First-principles data

r2SCAN+rVV10 predicts that the Al4C3 (0001)/Ca2Si (100) interface has an interfacial work of separation of 0.73 J/m2, a shortest distance across the interface of 2.68 Å and an interfacial dipole shift of 0.48 eV.

r2SCAN+rVV10 predicts that R-3m PdCoO2(0001) on P63/mmc WSe2(0001) (remark: this method failed a lab check: work of separation) has an interfacial work of separation of 1.96 J/m2.

r2SCAN gives the TaC/AlGaN2 (0001) contact an interface energy per unit area of -0.28 J/m2.

r2SCAN+rVV10 predicts that the trigonal GeO2 (10-10)/WN (0001) interface (remark: an idealized interface; this method failed its lab check) has an inverse interface capacitance (electronic and ionic response) of -1.0 m²/F and an interface contribution to EOT (relaxed ions) of -0.4 Å.

r2SCAN+rVV10 with HSE06 band edges gives the 2D heterostructure PtSSe/ZrS2 a conduction band offset of PtSSe with respect to ZrS2 of 1.034 eV.

r2SCAN+rVV10 with HSE06 band edges predicts that a hexagonal Si3N4 (10-10)/GdScO3 (001) junction (remark: 4f levels left out) has a valence band offset of Si3N4 with respect to GdScO3 of 1.68 eV and a conduction band offset of Si3N4 with respect to GdScO3 of 1.18 eV.

r2SCAN+rVV10 with HSE06 band edges gives an AgAlSe2 (103)/AgGaSe2 (103) junction, lattice match 4 (remark: not checked against measurements) a valence band offset of AgAlSe2 with respect to AgGaSe2 of -0.30 eV and a conduction band offset of AgAlSe2 with respect to AgGaSe2 of 0.62 eV.

r2SCAN with HSE06 band edges gives VSi2 on Si(001), with segregated In (remark: this method failed its lab check) a barrier height ΦBn of 0.65 eV and a barrier height ΦBp of 0.47 eV.

r2SCAN+rVV10 gives the cubic HfO2 (111)/1L MoS2 interface (remark: this method missed its lab check) an out-of-plane optical permittivity ε∞,⊥ of the film of 4.92.

r2SCAN+rVV10 gives the BeS (110)/Nb2O5 (100) interface an interfacial work of separation of 1.23 J/m2, a shortest distance across the interface of 1.60 Å and an interfacial dipole shift of 0.69 eV.

r2SCAN+rVV10 with HSE06 band edges gives SiO2 (001) (P41212) covered by TbTe (100) (remark: this method failed a lab check: a barrier's change between two metals on one substrate; 4f levels left out) a barrier height ΦBn of 2.63 eV and a barrier height ΦBp of 4.93 eV.

r2SCAN+rVV10 with HSE06 band edges gives Fd-3m LaPt2(111) on P3221 SiO2(10-10) (remark: this method failed a lab check: a barrier's change between two metals on one substrate) a barrier height ΦBn of 3.27 eV and a barrier height ΦBp of 4.60 eV.

r2SCAN with hybrid band edges predicts that amorphous Tb0.7B0.3O1.5 on GaN (remark: a learned potential made the glass; 4f levels left out) has a hole injection barrier of 1.231 eV.

r2SCAN gives the V3Si/GaN (000-1) contact an interface energy per unit area of 0.78 J/m2.

r2SCAN+rVV10 with HSE06 band edges predicts that Fm-3m TaN(100) on P63mc MgTe(10-10) (remark: this method failed a lab check: a barrier's change between two metals on one substrate) has a barrier height ΦBn of 1.08 eV and a barrier height ΦBp of 2.03 eV.

r2SCAN+rVV10 with HSE06 band edges predicts that an AlF3 (01-12)/Lu2Ti2O7 (100) junction has a valence band offset of AlF3 with respect to Lu2Ti2O7 of -4.95 eV and a conduction band offset of AlF3 with respect to Lu2Ti2O7 of 1.52 eV.

r2SCAN with HSE06 band edges gives the HfNi2Si2/ZnTe (110) contact (remark: this method failed its lab check) a barrier height ΦBn of 1.18 eV and a barrier height ΦBp of 0.78 eV.

r2SCAN+rVV10 predicts that the CuAl (10-1)/AlN (10-10) interface (remark: this method failed a lab check: work of separation) has an interfacial work of separation of 1.99 J/m2.

r2SCAN with hybrid band edges predicts that an amorphous Si0.7Ho0.3O1.85/GaN stack (remark: a learned potential made the glass; 4f levels left out) has a hole injection barrier of 1.453 eV.

r2SCAN+rVV10 with HSE06 band edges gives ScNbO4 (110) covered by CrB (010) (remark: this method failed a lab check: a barrier's change between two metals on one substrate) a barrier height ΦBn of 1.82 eV and a barrier height ΦBp of 3.31 eV.

HSE06 gives an AlInAs2 (112) [zincblende (110)]/AgInS2 (110) junction, lattice match 3 (remark: not checked against measurements) a valence band offset of AlInAs2 with respect to AgInS2 of 0.81 eV and a conduction band offset of AlInAs2 with respect to AgInS2 of 0.76 eV.

r2SCAN+rVV10 with HSE06 band edges predicts that monolayer GaTe on Pt(100) (remark: this method failed a lab check: a barrier's change between two contacts, against spectra) has a barrier height ΦBn of 0.95 eV and a barrier height ΦBp of 1.173 eV.

r2SCAN+rVV10 predicts that the Nb3Si2 (110)/Ca3BiN (110) interface has a shortest distance across the interface of 1.90 Å and an interfacial dipole shift of 2.78 eV.

r2SCAN+rVV10 with HSE06 band edges predicts that SrGa4O7 (110) covered by hexagonal C (0001) (remark: this method failed a lab check: a barrier's change between two metals on one substrate) has a barrier height ΦBn of 1.77 eV and a barrier height ΦBp of 2.61 eV.